Task: estimate the PET-OMAD-S (machine-learned potential) result for CdAgCu2 (space group P4/mmm).
Answer: bulk modulus 117 GPa

Task: estimate the GFN1-xTB (tight binding) result for InGa2P3 (space group #186).
Answer: bulk modulus 72 GPa

Q: What does PET-MAD-S 1.6 (machine-learned potential) give for Ti4MoC5 (space group #166)?
A: The bulk modulus is 250 GPa.

Q: What does PBE+U give for PbHfO3 (space group #221) (on the lattice of PbTiO3)?
A: The bulk modulus is 289 GPa.
In the lab, unstrained PbHfO3 (orthorhombic perovskite, Pbam) shows a bulk modulus of 142 GPa.

Task: estimate the SevenNet-l3i5 (machine-learned potential) result for Li2TaNbSe6 (space group #148).
Answer: bulk modulus 48 GPa

Task: estimate the PET-OMAD-S (machine-learned potential) result for NbTa5C6 (space group #164).
Answer: bulk modulus 302 GPa

Task: estimate the DFT (PBE) result for Rb2Mg2SbBi (space group #99).
Answer: bulk modulus 19 GPa

Q: What does DFT (PBE) give for CdTe (space group #225) (on the lattice of MnTe)?
A: The bulk modulus is 109 GPa.
In experiments on unstrained CdTe (4-coordinated), the bulk modulus is 42 GPa.

Task: estimate the SevenNet-0 (machine-learned potential) result for L12-ordered NiPd3.
Answer: bulk modulus 191 GPa

Q: What does PET-OMAD-S (machine-learned potential) give for Hf2N2S (space group P63/mmc)?
A: The bulk modulus is 175 GPa.

Task: estimate the GFN1-xTB (tight binding) result for HfTi5C3N3 (space group Pm).
Answer: bulk modulus 230 GPa

Task: estimate the PET-MAD-S 1.6 (machine-learned potential) result for Hg6S2Se3Te (space group #156) (on the lattice of Cd6S2Se3Te).
Answer: bulk modulus 54 GPa